DFT results

Ag2Al2Te3S (space group C2, monoclinic) by r²SCAN -> high-frequency dielectric constant ε∞ (r2SCAN) 7.10
RbErS2 (space group R-3m, rhombohedral) by r²SCAN -> high-frequency dielectric constant ε∞ (r2SCAN) 4.49
ordered Cd0.2Zn0.8Se (space group I-4m2, tetragonal) by r²SCAN -> high-frequency dielectric constant ε∞ (r2SCAN) 6.47
Cu2CdGeTe2S2 (space group C2, monoclinic) by r²SCAN -> high-frequency dielectric constant ε∞ (r2SCAN) 11.12